1. Al–F bond scission on Al-terminated NiAl(100) (*Al(N(CH₃)₂)F₂ → *Al(N(CH₃)₂)F + *F): RPBE//rev-vdW-DF2 (remark: this method puts whole depositions too far uphill) ΔE_rxn (species adsorbed separately) -0.08 eV
2. SiO₂(101) (α-cristobalite, 4.9 F/nm²), etch step (*O)3SiF + ClF3(g) → (*O)2SiF2 + *OClF2 (ClF3 breaking the Si-O back bond), cell area 1.63 nm²: rev-vdW-DF2//r2SCAN+rVV10 (remark: not checked against measurements) energy change on forming the product from the separated reactants at the most favourable site identified -0.08 eV
3. the reaction Al(hfac)Cl2* → AlCl2* + hfac* on Al/Cu-terminated η2-CuAl(001) (axes b < c < a), hfac: hexafluoroacetylacetonate: rev-vdW-DF2 (remark: this method puts whole depositions too far uphill) ΔE_rxn (species adsorbed separately) 0.75 eV
4. breakdown of CH₃NCH already adsorbed on Si/Ti-terminated Ti₅Si₃(0001) into CH₃N* and CH*: rev-vdW-DF2 (remark: not checked against measurements; the program warned about an electronic state) ΔE_rxn (species adsorbed separately) -1.08 eV
5. HfAl₂O₅ (amorphous), reaction Hf-O + NH3 → Hf-NH2 + H-O of one molecule with one Hf-O bond, at one 3.89 Å bond chosen for a low-lying TS, where the attacked Hf has 6 O neighbors and the leaving O has 1 Al and 2 Hf, at 64°, 67° and 134° to the bond: r2SCAN+rVV10 (remark: this method missed its lab check on reaction energies; a learned potential made the glass; other bonds change too; the search is unsure in glasses with a metal; the attacked bond doesn't fully break; counted from a lower form of the glass) energy of reaction from the separated gas molecule and glass, negative when energetically favored -0.46 eV
6. CH₃CH* dissociation to CH₃C* and H* on NiSi(010) with mixed Ni/Si termination (indexed with b < a < c): r2SCAN+rVV10//rev-vdW-DF2 (remark: not checked against measurements) ΔE_rxn (species adsorbed separately) 0.16 eV
7. breakdown of COH already adsorbed on Hf/N-terminated HfN(100) into OH* and adsorbed C: r2SCAN+rVV10//rev-vdW-DF2 (remark: not checked against measurements) ΔE_rxn (species adsorbed separately) -2.04 eV
8. otherwise H-terminated Si(001)-(2×1), reaction SnH2* → Sn* + H2(g) (elimination from an adsorbed fragment; the group's H leaves with one of its own H atoms) bridging the two atoms of one dimer (Si and Si), 2.36 nm² supercell: HSE06-D3(BJ)//r2SCAN+rVV10 (remark: not checked against measurements) reaction energy with products at infinite separation 0.34 eV